formula, system, method, remark, binding-energy shift ΔE_B of the Mo 3d5/2 level from that of Mo bound to 2 O and 2 Cl in gaseous MoO2Cl2 after addition of the adsorbate-free surface's work function φ [eV]
adsorbate-free Ru (0001) facet, "Mo atom (bonded to 2 O and 2 Cl, and to Ru of the surface) of intact adsorbed MoO2Cl2, surface coverage 0.99 nm⁻²", PBEsol ΔSCF on r²SCAN+rVV10 geometries, "not checked against measurements; partly dissociated, with a bond stretched by over 18%; at best metastable, as a reacted form is lower; less sure for a transition metal in a compound", -5.07